DFT results

[vdW-DF-cx] CaZn4Al2 (space group I4/mmm), neutral Ca vacancy, 28-atom cell, from the pure elements: energy of formation = 2.37 eV
[hybrid DFT (HSE06)] Cd2SnS2Se (space group P3m1, no. 156), neutral antisite S on the Sn sublattice (SSn), 24-atom cell, from the pure elements (remark: doubtful: it includes the strain energy of another functional's geometry): energy of formation = 1.83 eV
[DFT-PBEsol] huntite-type LaFe3B4O12, neutral missing B atom (VB) (site 2 of 2), 40-atom cell, from the pure elements (remark: not the ground state): energy of formation = 6.24 eV
[r2SCAN+SOC] Hf6CN2 (space group P-31m, no. 162), neutral C interstitial (C_i), 27-atom cell, from the pure elements: energy of formation = -2.03 eV
[AM05] Ba3Cr2S6 (space group R-3c, no. 167), neutral Ba interstitial (Ba_i), 44-atom cell, from the pure elements (remark: not the ground state; doubtful: it includes the strain energy of another functional's geometry): energy of formation = -0.06 eV
[PET-OMat-S (machine-learned potential)] MgTiCu4In2 (space group P4/mmm, no. 123), neutral missing In atom (VIn) (site 1 of 2), 32-atom cell, from the pure elements: energy of formation = 1.36 eV
[hybrid DFT (HSE06)] YOs3B2 (space group P6/mmm, no. 191), neutral antisite Os on the Y sublattice (OsY), 36-atom cell, from the pure elements (remark: doubtful: it includes the strain energy of another functional's geometry): energy of formation = 3.10 eV
[rVV10] Sb6SSe3Te5 (space group P1, no. 1), neutral Te interstitial (Te_i), 30-atom cell, from the pure elements: energy of formation = 1.68 eV